Calculated properties

Calculations on an In atom (bonded to 5 O; to 6 O without the defect; 1.96 Å from the defect) at an O vacancy holding one H (charge -1; as H on metal; the missing O was bonded to 3 In; nearest metals In at 1.9 Å, In at 1.9 Å, In at 2.0 Å, Zn at 2.9 Å and Ga at 3.5 Å) in amorphous InGaZnO4 (cooled at 3 K/ps) with r²SCAN (remark: not checked against measurements; a learned potential made the glass; metals trap two of the electrons, and in HSE06 such forms are almost never as stable as charge +1; includes a lasting rearrangement of the glass; without the cell's charged background, about 0.2 eV higher per unit of positive charge; with the core hole its sign may differ) yield an initial-state In 1s binding-energy shift (relative to its element's mean in the defect-free film) of 0.00 eV and an initial-state In 1s binding-energy shift (relative to the same atom without the defect) of 0.62 eV.

With PBEsol, we obtain for Ru_6 on bare wz-ZnO(10$\bar{1}$0) (lowest form found, unreacted with the surface) (remark: the same calculation in r2SCAN+rVV10 missed its lab check) an energy per atom relative to the bulk metal of 2.32 eV, a binding energy per atom against free atoms (positive if bound) of 5.45 eV and an energy to split into adsorbed clusters of 3 and 3 atoms of 5.69 eV.

With rev-vdW-DF2//r²SCAN+rVV10, we obtain for the reaction SiH4(g) → SiH3* + H* (dissociative adsorption) at two bonded surface atoms (bare Si and bare Si) on otherwise hydrogen-covered silicon (110) surface (1.25 nm² cell) (remark: not checked against measurements) an adsorption energy before reaction (negative if bound) of -0.33 eV and a reaction energy (from the separated reactants to the product) of -2.13 eV.

Calculations on an O atom (bonded to 1 In, 1 Ga and 1 Zn; to 1 In and 2 Ga without the defect; 1.88 Å from the defect) at an O vacancy (charge +2; the missing O was bonded to 2 In, 1 Ga and 1 Zn; nearest metals Ga at 2.0 Å, In at 2.1 Å, In at 2.5 Å, Zn at 2.6 Å and Zn at 3.2 Å) in amorphous In-Ga-Zn oxide (In:Ga:Zn = 4:2:3) with r²SCAN (remark: not checked against measurements; a learned potential made the glass; without the cell's charged background, about 0.2 eV higher per unit of positive charge; with the core hole its sign may differ) yield an initial-state O 1s binding-energy shift (relative to its element's mean in the defect-free film) of -0.12 eV and an initial-state O 1s binding-energy shift (relative to the same atom without the defect) of 0.12 eV.